Simulation summary

1. H_i in amorphous InGaZnO$_4$ with a low mass density of 5.24 g/cm³, simulation cell of 168 atoms, sample ID 1: DD-PBE0 + transition-state theory with r2SCAN prefactors (remark: a learned potential made the glass; the activation energy is too high, to judge by measurements) activation energy of the defect diffusion coefficient, charge +1, 100–400 °C 1.20 eV, Arrhenius pre-exponential of the diffusivity as log10(D$_0$ in cm²/s), q = +1, T = 100–400 °C -0.8
2. a-In-Zn-O (In:Zn = 1:2) containing an H_i defect, mean across samples: HISS + transition-state theory with r2SCAN prefactors (remark: a learned potential made the glass; the activation energy is too high, to judge by measurements) activation energy of the defect diffusion coefficient, charge +1, 100–400 °C 1.33 eV
3. interstitial hydrogen in amorphous Ga$_2$O$_3$, simulation cell of 180 atoms, sample ID 7: HSE06 (relaxed in HSE06) + transition-state theory with r2SCAN prefactors (remark: a learned potential made the glass; the activation energy is too high, to judge by measurements) activation energy of the defect diffusion coefficient, charge +1, 100–400 °C 1.17 eV, Arrhenius pre-exponential of the diffusivity as log10(D$_0$ in cm²/s), q = +1, T = 100–400 °C -2.0
4. a-In-Ga-O (In:Ga = 1:2) containing an H_i defect, simulation cell of 180 atoms, sample ID 6: HISS + transition-state theory with r2SCAN prefactors (remark: a learned potential made the glass; the activation energy is too high, to judge by measurements) activation energy of the defect diffusion coefficient, charge +1, 100–400 °C 1.24 eV, Arrhenius pre-exponential of the diffusivity as log10(D$_0$ in cm²/s), q = +1, T = 100–400 °C -1.4